DFT results

C2H5NO2 (P1, triclinic), at p = 4 GPa | r²SCAN+rVV10 | enthalpy relative to the P31 structure: 0.860 meV/atom